First-principles data

tetragonal AlGaSe4Zn [I-4, #82] by GGA-PBE -> V/N 25 A^3/atom
TiTaRu2 [P4/mmm], (110) surface, 8.7 Å film by GGA-PBE -> WF 4.6 eV
γ-N4Si3 [Fd-3m, #227], aluminum substituting for silicon (AlSi) (6-fold site), 1 in 12 by AM05 (remark: doubtful: it includes the strain energy of another functional's geometry) -> ΔE_sub 1.7 eV
trigonal CSn [P3m1, #156], (11-20) surface plane, 5.3 Å film by DFT-LDA (remark: doubtful: it includes the strain energy of another functional's geometry) -> surface energy 1.2 J/m^2